First-principles data

Compound, Space group, Method, Remark, Result
MgIn₃As₃Te, C2/m, r2SCAN+rVV10, the magnetic order is undecided, absolute spin polarisation at the Fermi level 51 %
Co₆Pt₁₈BP₃, P4/mmm, DFT (r2SCAN), -, absolute spin polarisation at the Fermi level 12 %; FM stabilisation energy against the most favourable competing order 34 meV per magnetic atom
Ba₂Bi₂O₇ (barium bismuth oxide), R3̄m, r2SCAN+rVV10, -, absolute spin polarisation at the Fermi level 28 %
Ba4Nd4Cd4HF, I-4, r2SCAN+rVV10, 4f moments left out; the magnetic order is undecided, absolute spin polarisation at the Fermi level 11 %
BaW₄B₄ (barium tungsten boride), C2/m, DFT (r2SCAN), -, absolute spin polarisation at the Fermi level 0.00 %; FM stabilisation energy against the most favourable competing order -6 meV per magnetic atom